r2SCAN+rVV10 gives the band of the Si-Cl stretch of Cl bonded to Si (mixed with the motion of the slab's own bonds; one mode per cell) at the reacting site after the step BCl3(g) → BCl2* + Cl* (at the two atoms of one dimer (bare Si and bare Si)) on otherwise H-covered Si(001)-2×1 (2.4 nm² cell) (remark: the product may have lower forms) a harmonic frequency ω of 524 1/cm. DFT-LDA predicts that an AbA BcB CaC AbA homostructure of 4 MoS₂ monolayers (site order bottom to top, uppercase = anion, symmetric double-gate doping, Tel = 300 K, fixed ions) (remark: not checked against measurements) has a fraction of holes in layer 3 from the bottom at p = 1×10¹³ cm⁻² of 0.48, a fraction of holes in layer 4 from the bottom at p = 1×10¹³ cm⁻² of 0.22, a fraction of holes in layer 1 from the bottom at p = 0.3×10¹³ cm⁻² of 0.03, a fraction of holes in layer 2 from the bottom at p = 0.3×10¹³ cm⁻² of 0.24, a fraction of holes in layer 3 from the bottom at p = 0.3×10¹³ cm⁻² of 0.50 and a fraction of holes in layer 4 from the bottom at p = 0.3×10¹³ cm⁻² of 0.23. ωB97X-D3(BJ) gives gaseous TiF4(NMe3) (name: tetrafluoro(trimethylamine)titanium) a Ti–F distance (center to ligand) of 1.773 angstrom, a R_Ti–N of 2.304 angstrom, a smallest F–Ti–F bond angle of 98 deg, a largest ∠F–Ti–F of 118 deg, a F-Ti-N bond angle (min.) of 82 deg and a maximum bond angle θ(F-Ti-N) of 180 deg. LDA on r2SCAN geometries predicts that the coherent twin boundary on (111) in Ru [Fm3̄m] (εxx = εyy = −2%, with x and y in the plane) (remark: not checked against measurements) has a fault energy per unit area of -167 mJ/m². r2SCAN-D4//ωB97X-D3(BJ) gives the gas-phase dissociative electron attachment e⁻ + AsH3 → AsH2⁻ + H (remark: not checked against measurements) a thermochemical onset at 0 K of 1.89 eV. r2SCAN+rVV10 predicts that the ligand transfer F* + AlCl(CH3)2 → CH3* + AlFCl(CH3), which hands CH3 to a top Al atom (originally bonded to 2 O and 2 F) on a-Al₂O₃ with an areal fluorine density of 7.2×10¹⁴ cm⁻² (1.11 nm² surface cell) (remark: not checked against measurements; one patch of a glass that a learned potential made; the surface is metastable, as it has a lower form) has a reactant adsorption energy before reaction (negative means binding) of -1.98 eV, a net reaction energy including product desorption, relative to the separated reactants of -0.10 eV, a ΔE from separated reactants to adsorbed products, prior to desorption of -1.45 eV and an energy change on desorption of the gaseous product of 1.34 eV. r²SCAN gives a Ta interstitial in α-quartz GeO₂ [P3₁21] (remark: the guest may have taken a host atom's site) a net atomic charge of Ta from Bader analysis, defect charge state +4 of 3.04 e, a net atomic charge of Ta from Bader analysis, defect charge state +3 of 2.98 e and a net atomic charge of Ta from Bader analysis, defect charge state +1 of 2.98 e. RPBE gives interstitial C in Al3Ti [I4/mmm] (D022 structure) (remark: not checked against measurements) a relative formation energy of C (most stable site = 0) under extreme Al-rich conditions, at which a native defect forms at no energy cost of 0.00 eV, a relative formation energy of C (most stable site = 0) under extreme Ti-rich conditions, at which a native defect forms at no energy cost of 0.00 eV and a formation energy relative to the most stable C site, at the midpoint of the chemical potential range of 0.00 eV.